Calculated properties

1. monoclinic InAlBP3 (Cm, no. 8): AM05 mean electron mass 0.34 m_e
2. tetragonal ordered KMg0.5Cd0.5As (P-4m2, no. 115): r2SCAN mean electron mass 0.13 m_e
3. CrAlSe3 (Cmc21): LDA mean electron mass 0.71 m_e
4. BaZnOTe (P3m1): mTASK mean electron mass 0.21 m_e
5. tetragonal Rb2PoBr6 (I4/m, no. 87): PBEsol mean electron mass 0.53 m_e
6. Cd4Sb3AsBr4 (Cm): rVV10 (remark: doubtful: the gap is so narrow that the bands may be inverted) mean electron mass 0.15 m_e
7. cubic LiSrIrH6 (F-43m, no. 216): mBEEF mean electron mass 0.55 m_e
8. cubic HfRhBi (F-43m, no. 216): r2SCAN mean electron mass 0.16 m_e
9. monoclinic CdHg2S3 (Cc, no. 9): r2SCAN mean electron mass 0.05 m_e
10. cubic NaSrAs (F-43m, no. 216): LDA mean electron mass 0.16 m_e
11. trigonal CaZn7O8 (P3m1, no. 156): r2SCAN mean electron mass 0.23 m_e
12. monoclinic Ag3Sc2InSe6 (C2/m, no. 12): r2SCAN mean electron mass 0.62 m_e
13. NaMgAsO4 (I-4): WC mean electron mass 0.49 m_e
14. orthorhombic ordered CaS0.2Se0.8 (Immm, no. 71): PBEsol (remark: doubtful) mean electron mass 0.38 m_e
15. rhombohedral RbAuF6 (R-3, no. 148): BEEF-vdW (remark: doubtful) mean electron mass 5.43 m_e
16. tetragonal BeHgSi2P4 (I-4, no. 82): HSE06 mean electron mass 0.45 m_e
17. rhombohedral La2OSeF2 (R-3m, no. 166): r2SCAN mean electron mass 1.47 m_e
18. InGaV2O8 (C2/m): SCAN+rVV10 (remark: doubtful) mean electron mass 2.79 m_e
19. rhombohedral ordered Sc0.5In0.25Al0.25N (R-3m, no. 166): LDA mean electron mass 0.51 m_e
20. monoclinic BiSc3Se6 (Pm, no. 6): HSE06+D3(BJ) mean electron mass 0.69 m_e
21. orthorhombic Li3Zr3PdPt2Ga3 (Imm2, no. 44): r2SCAN+D3(BJ)-ATM (remark: doubtful) mean electron mass 1.54 m_e
22. tetragonal LaBiO2Cl2 (P4mm, no. 99): r2SCAN mean electron mass 0.34 m_e
23. CaCdSn2O6 (Imm2): r2SCAN+D3(BJ) mean electron mass 0.27 m_e
24. monoclinic MgPb2SnSe4 (C2/m, no. 12): LDA (remark: doubtful: the gap is so narrow that the bands may be inverted) mean electron mass 0.20 m_e
25. Sc2O2S (C2/c): PBEsol mean electron mass 1.17 m_e
26. RbAu2PSe4 (I222): PBEsol mean electron mass 0.64 m_e
27. MgPb3S4 (C2/m): r2SCAN mean electron mass 0.27 m_e
28. orthorhombic ordered Cd0.25Zn0.75Te0.5S0.5 (Amm2, no. 38): PBEsol mean electron mass 0.10 m_e
29. trigonal Pb6S3Se2Te (P3m1, no. 156): r2SCAN (remark: doubtful) mean electron mass 0.42 m_e
30. monoclinic Sc2YN3 (P2_1/m, no. 11): r2SCAN+rVV10 (remark: doubtful) mean electron mass 0.23 m_e
31. monoclinic Bi2LuO4F (C2/m, no. 12): BEEF-vdW mean electron mass 0.44 m_e
32. RbBeBr3 (Cmc21): PBEsol mean electron mass 0.35 m_e